Calculations on Al3 Hf1 [I4/mmm, No. 139] (TiAl3-type (D0_22), 0.2 at.% Hf-rich) with PBEsol + dilute-defect thermodynamics (remark: the same calculation in r2SCAN missed its lab check on diffusion in compounds; a lower path may exist) yield an in-plane (basal) effective diffusion activation energy for interstitial Hf at 300 °C, sum of formation and migration energies of 2.82 eV.